First-principles data

We ran HSE06 on the H-decorated N dangling bond at an Si–N–Si site close to the Si3N4-on-Si(001) interface (0.4 Å from interface 1 on the amorphous Si3N4 side) (remark: one site in one model; the defect moves or rebonds away from this site; a lower structure may be missing; not checked against measurements) and found that its binding energy (positive if bound) relative to interstitial H 4.3 Å into the amorphous Si3N4 (Fermi level at the VBM of Si) is 0.14 eV, its binding energy (positive if bound) relative to interstitial H 4.3 Å into the amorphous Si3N4 (Fermi level at mid-gap of Si) is 0.99 eV and its binding energy (positive if bound) relative to interstitial H 4.3 Å into the amorphous Si3N4 (Fermi level at the CBM of Si) is 1.01 eV.